Simulation summary

Task: estimate the DFT-HSE06 result for Ba3FeGe5O14 (C2).
Answer: calculated band gap 1.89 eV

Q: What does r²SCAN shifted to the HSE06 gap give for Mg<sub>3</sub>Se<sub>2</sub>S (Immm)?
A: The onset of direct absorption at 1 per μm is 3.97 eV, the calculated onset above band gap is 1.08 eV, the onset of direct absorption at 10 per μm is 4.78 eV, the direct absorption at 589 nm is 0.00 per μm and the efficiency of an ideal solar cell 0.5 μm thick by direct absorption is 0.2 %.

Q: What does DFT-r2SCAN give for Sr<sub>2</sub>PbO<sub>8</sub>H<sub>8</sub> (P2<sub>1</sub>/c)?
A: The calculated least direct gap with spin-orbit coupling is 3.13 eV.

Task: estimate the r²SCAN+rVV10 result for ThCaLi<sub>2</sub>Te<sub>4</sub> (P2/m).
Answer: calculated band gap 1.30 eV

Task: estimate the r²SCAN+rVV10 result for Rb4KAt5 (Immm).
Answer: field gradient Vzz (K) 0.29 ×10²¹ V/m², field gradient's asymmetry (K) 0.93, quadrupole coupling size (K) 0.421 MHz and highest NQR line (K) 0.239 MHz

Q: What does r²SCAN shifted to the HSE06 gap give for In<sub>3</sub>TlS<sub>5</sub> (C2/m)?
A: The refractive index at long wavelengths is 2.62, the electronic permittivity is 6.86, the refractive index at 589 nm is 2.84, the birefringence at long wavelengths is 0.045, the birefringence at 589 nm is 0.066 and the onset of direct absorption at 1 per μm is 2.82 eV.

Task: estimate the DFT-r2SCAN result for Zn<sub>5</sub>Ni<sub>2</sub>Y<sub>4</sub> (P2/m).
Answer: unscreened plasma energy of free electrons 3.92 eV, least unscreened plasma energy over polarisations 3.19 eV, lowest plasmon 12.92 eV, plasmonic quality −ε1/ε2 at 633 nm 0.62, sunlight absorbed by an opaque piece 34 % and daylight through a 10 nm film 32 %

Task: estimate the DFT-r2SCAN result for Cd<sub>2</sub>Li<sub>2</sub>O<sub>3</sub> (C2/m).
Answer: r2SCAN gap without the coupling 0.85 eV